We ran r2SCAN + SOC on n-type carriers in Ti₃O₇H₂ (C2/m, monoclinic) and found that its Seebeck coefficient at 900 K and a carrier concentration of 1e+18 cm⁻³ is -777 μV/K, its Seebeck coefficient at 900 K and a carrier concentration of 1e+19 cm⁻³ is -579 μV/K, its Seebeck coefficient at 900 K and a carrier concentration of 1e+20 cm⁻³ is -381 μV/K and its Seebeck coefficient at 900 K and a carrier concentration of 1e+21 cm⁻³ is -183 μV/K.
When Ga₂Ba₄Te₂S₅ (P4/mbm, tetragonal) is calculated with r2SCAN+rVV10, the c_v at 298 K is 0.278 kJ/(kg K).